Simulation summary

[r²SCAN] Mo6CoAg in Pm-3, neutral Co-on-Ag antisite, 32-atom cell: density of states within about 0.4 eV of the Fermi level = 0.852 states/eV per atom, spin polarisation near the Fermi level = -13.53 %, largest spin moment on one atom = 1.706 μB
[HSE] Zr3TiN4 in I4/mmm, neutral N vacancy (next to 1 Ti and 5 Zr), 32-atom cell: density of states within about 0.4 eV of the Fermi level = 0.312 states/eV per atom
[HSE12s] Ni2Nb3 in I4/mmm: density of states within about 0.4 eV of the Fermi level = 0.721 states/eV per atom
[vdW-DF3-opt1] W8Ta2Ti in C2/m: density of states within about 0.4 eV of the Fermi level = 0.541 states/eV per atom
[rev-vdW-DF2] Ti2WNbC4 in R-3m, neutral vacant tungsten site, supercell size: 32 atoms: density of states within about 0.4 eV of the Fermi level = 0.298 states/eV per atom
[HSE] ordered Hf0.5Zr0.5C in P-3m1, neutral interstitial zirconium, supercell size: 36 atoms: density of states within about 0.4 eV of the Fermi level = 0.163 states/eV per atom
[OFR2] Nb3In in Pm-3n, Au substituting for In, 25% Au: density of states within about 0.4 eV of the Fermi level = 1.231 states/eV per atom
[AM05] MoZr2Ti2C5 in R3m, neutral titanium on the zirconium site (site 1 of 2), supercell size: 40 atoms: density of states within about 0.4 eV of the Fermi level = 0.265 states/eV per atom
[r²SCAN+rVV10] Mn2CaBaO5 in P4/mmm, neutral calcium on the manganese site, supercell size: 36 atoms (remark: not the ground state): density of states within about 0.4 eV of the Fermi level = 0.138 states/eV per atom, spin polarisation near the Fermi level = 99.68 %, net spin moment of the cell = 27 μB, largest spin moment on one atom = 3.471 μB
[r²SCAN] Sn2Ir2Zn in P-3m1, neutral iridium on the zinc site, supercell size: 30 atoms: density of states within about 0.4 eV of the Fermi level = 0.410 states/eV per atom
[r²SCAN] Mg4CuGa in I422: density of states within about 0.4 eV of the Fermi level = 0.346 states/eV per atom
[BLYP] ZrTe in P-6m2: density of states within about 0.4 eV of the Fermi level = 0.322 states/eV per atom
[GGA-PBEsol] V2AlC MAX phase in P63/mmc, Mn substituting for V, 1 in 16: density of states within about 0.4 eV of the Fermi level = 0.579 states/eV per atom
[SOGGA] L12 Cu3Pt, lithium-on-copper substitution, substitution level 1/24: density of states within about 0.4 eV of the Fermi level = 0.476 states/eV per atom
[r²SCAN] AuNi4Yb in F-43m, neutral vacant nickel site, supercell size: 24 atoms (remark: 4f moments left out): density of states within about 0.4 eV of the Fermi level = 1.056 states/eV per atom, spin polarisation near the Fermi level = -57.32 %, largest spin moment on one atom = 0.590 μB
[r²SCAN] AuPd3Ca in Imma, neutral interstitial gold, supercell size: 30 atoms: density of states within about 0.4 eV of the Fermi level = 0.514 states/eV per atom
[DFT-LDA] Mo5Ta2C3N4 in P-6m2, phosphorus-on-carbon substitution (next to 3 Mo and 3 Ta), doped with 16.7% phosphorus: density of states within about 0.4 eV of the Fermi level = 0.449 states/eV per atom
[r²SCAN] AgNiLaSi2 in P4/nmm: density of states within about 0.4 eV of the Fermi level = 0.353 states/eV per atom
[HSE06+D3(BJ)] W3TaS7Se in Cm, antimony-on-sulfur substitution (site 2 of 7), substitution level 1/14: density of states within about 0.4 eV of the Fermi level = 0.287 states/eV per atom
[SOGGA11] MgRh4Zn3 in R-3m, neutral Zn vacancy (site 2 of 2), 32-atom cell: density of states within about 0.4 eV of the Fermi level = 0.948 states/eV per atom
[r²SCAN-L] TiHf5C6 in P4/mmm, neutral vacant carbon site (site 3 of 4), supercell size: 48 atoms: density of states within about 0.4 eV of the Fermi level = 0.179 states/eV per atom
[GGA-PBEsol] Ru5AuGa6 in Immm, neutral Au-on-Ru antisite (site 2 of 3), 24-atom cell: density of states within about 0.4 eV of the Fermi level = 0.277 states/eV per atom
[r²SCAN] Bi2FeZr3Hf3 in P-62m: density of states within about 0.4 eV of the Fermi level = 0.851 states/eV per atom
[HSE12] ordered Hf0.5Zr0.5Ag in P4mm, niobium-on-zirconium substitution, doped with 25% niobium: density of states within about 0.4 eV of the Fermi level = 0.387 states/eV per atom